Computed values

PBE0-D3(BJ) predicts that gaseous Nb(CH3O)5 has a shortest Nb-O coordination bond length, central Nb to ligand O of 1.883 Å, a max. Nb-O bond length in the coordination sphere of the central Nb of 1.911 Å, a q(Nb) from IAO population analysis, central atom of 1.81 e and a Bader charge on the central Nb of 2.86 e.
r2SCAN+rVV10 predicts that ML NbOCl2 (structure type: NbOI2) (biaxial strain of +4%, optimized from a polar starting geometry) (remark: not checked against measurements) has a min. Nb-O bond length (Nb CN 6) of 1.78 Å, a longest Nb–O contact around Nb in 6-fold coordination of 2.25 Å, a min. Nb-Cl bond length (Nb CN 6) of 2.45 Å and a longest Nb–Cl contact around Nb in 6-fold coordination of 2.55 Å.
ωB97X-D3(BJ) predicts that gaseous NbO(OH)3 (name: trihydroxooxoniobium) has a shortest center-to-ligand Nb-O distance of 1.694 Å, a longest center-to-ligand Nb–O distance of 1.904 Å, a narrowest O–Nb–O angle of 109 ° and a widest angle at niobium between two Nb–O bonds of 110 °.
r2SCAN+rVV10 predicts that ML NbOBr2 (structure type: NbOI2) (polar initial guess, then relaxed) (remark: not checked against measurements) has a min. Nb-O bond length (Nb CN 6) of 1.82 Å, a longest Nb–O contact around Nb in 6-fold coordination of 2.05 Å, a min. Nb-Br bond length (Nb CN 6) of 2.59 Å and a longest Nb–Br contact around Nb in 6-fold coordination of 2.68 Å.
ωB97X-D3(BJ) gives gaseous Nb(OMe)3⁻ (doublet, anion of: trimethoxoniobium) a shortest center-to-ligand Nb-O distance of 1.915 Å, a longest center-to-ligand Nb–O distance of 1.975 Å, a narrowest O–Nb–O angle of 106 ° and a widest angle at niobium between two Nb–O bonds of 147 °.
r2SCAN+rVV10 gives an NbOI2-type monolayer of NbOI2 (at +2% strain along the metal-oxygen chain axis with the other axis held, uniform polarization reversal at fixed lattice, at the transition state) (remark: not checked against measurements) a min. Nb-O bond length (Nb CN 6) of 1.80 Å, a longest Nb–O contact around Nb in 6-fold coordination of 2.17 Å, a min. Nb-I bond length (Nb CN 6) of 2.78 Å and a longest Nb–I contact around Nb in 6-fold coordination of 2.89 Å.
ωB97X-D3(BJ) gives gaseous NbO2(OH) (name: hydroxodioxoniobium) a shortest center-to-ligand Nb-O distance of 1.709 Å, a longest center-to-ligand Nb–O distance of 1.929 Å, a narrowest O–Nb–O angle of 109 ° and a widest angle at niobium between two Nb–O bonds of 117 °.
ωB97X-D3(BJ) gives gaseous NbO(OH) (name: hydroxooxoniobium) a shortest center-to-ligand Nb-O distance of 1.691 Å, a longest center-to-ligand Nb–O distance of 1.913 Å and a ∠O–Nb–O of 120 °.